Simulation summary

1. Au₂BrH₃Rb₆ (C2/m, #12): r2SCAN+rVV10 conduction-band effective mass 0.66 m0
2. LaLiN₃Pa (Cmcm, #63): r2SCAN meta-GGA conduction-band effective mass 0.91 m0
3. As₂SeZn₄ (Cmcm, #63): r2SCAN meta-GGA conduction-band effective mass 0.18 m0
4. Br₂ClPm (Cmcm, #63): r2SCAN+rVV10 conduction-band effective mass 1.30 m0
5. BF₄In (Pmn2₁, #31): r2SCAN meta-GGA conduction-band effective mass 0.92 m0
6. CdCsNaS₂ (I4̄m2, #119): r2SCAN+rVV10 conduction-band effective mass 0.29 m0
7. Ba₂NpO₁₀P₂ (C2/m, #12): r2SCAN meta-GGA conduction-band effective mass 10.00 m0
8. BaCo₂O₄ (Pmmn, #59): r2SCAN+U conduction-band effective mass 1.10 m0
9. schuetteite (Hg₃O₆S) (P3₁, #144): r2SCAN meta-GGA conduction-band effective mass 0.38 m0
10. CuSbTe₂ (Pnma, #62): r2SCAN+rVV10 conduction-band effective mass 0.36 m0
11. CaGa₄Se₇ (Pmn2₁, #31): r2SCAN+rVV10 conduction-band effective mass 0.30 m0
12. Br₆Cu₂RbSb (R3̄, #148): r2SCAN+rVV10 conduction-band effective mass 0.75 m0
13. K2AgSbCl6 (P-1): r2SCAN+rVV10 conduction-band effective mass 0.55 m0
14. InLa₅Se₈ (I4̄, #82): r2SCAN+rVV10 conduction-band effective mass 0.91 m0
15. AlCl₆Cs₂Li (P3̄m1, #164): r2SCAN+rVV10 conduction-band effective mass 0.67 m0
16. Ti(HPO4)2·H2O (P21/c): r2SCAN+rVV10 conduction-band effective mass 6.90 m0
17. Ba₂F₆Mn (I4/mmm, #139): r2SCAN+U conduction-band effective mass 0.61 m0
18. AlO₆RuSr₂ (R3̄m, #166): r2SCAN meta-GGA conduction-band effective mass 2.50 m0
19. KSmSe4 (P4/nbm): r2SCAN+rVV10 conduction-band effective mass 0.51 m0
20. C₂₀H₁₄Cl₆Hg₃N₄ (P1̄, #2): r2SCAN+rVV10 conduction-band effective mass 1.30 m0
21. C₆H₆N₆S (P2₁/c, #14): r2SCAN+rVV10 conduction-band effective mass 4.70 m0
22. CaSn₅Te₆ (C2/m, #12): r2SCAN+rVV10 conduction-band effective mass 0.21 m0
23. ganomalite (Ca₅MnO₃₃Pb₉Si₉): r2SCAN+U conduction-band effective mass 18.00 m0
24. GeHg₂O₄ (Fddd, #70): r2SCAN meta-GGA conduction-band effective mass 0.42 m0